Calculations on Y5InAl2 (Fmmm) with DFT-LDA yield a density of states N(E) averaged over approximately EF ± 0.4 eV of 1.197 states/eV per atom.

With DFT-LDA, we obtain for YAu3Ga2 (P-1, no. 2) a density of states N(E) averaged over approximately EF ± 0.4 eV of 0.352 states/eV per atom.

Calculations on P substituting for C in ScB2C (Pmma) (1 in 8) with GGA-PBEsol yield a density of states N(E) averaged over approximately EF ± 0.4 eV of 0.238 states/eV per atom.

With r2SCAN meta-GGA, we obtain for ReCr5 (P-1, no. 2) a density of states N(E) averaged over approximately EF ± 0.4 eV of 0.844 states/eV per atom, a GH of 146.6 GPa, a Young's modulus E in the Hill approximation of 377.4 GPa, an isotropic Poisson ratio (VRH) of 0.287, an isotropic aggregate VP of 6.899 km/s and a shear sound speed (polycrystalline) of 3.770 km/s.